First-principles data

optB88-vdW gives RuRh2Co2 in P3m1 an energy of formation of 0.08 eV/atom.

PBEsol gives Mn2PuSi2 in I4/mmm a lattice constant a of 3.810 Å, a lattice constant c of 10.32 Å, a density of 9.089 g/cm³, a mean distance to the nearest neighbour of 2.461 Å and a shortest distance between two atoms of 2.336 Å.

HSE06 predicts that an ordered Ga0.25Al0.75P0.75As0.25(11-20) slab in P3m1 (5.8-Å-thick slab) has a computed smallest direct gap of 1.921 eV.

r2SCAN+D3(BJ) gives a neutral S-on-Se antisite defect (site 5 of 7) in ordered InSe0.875S0.125 in P3m1 (relative to the pure elements, supercell of 48 atoms) a defect formation energy of -0.18 eV.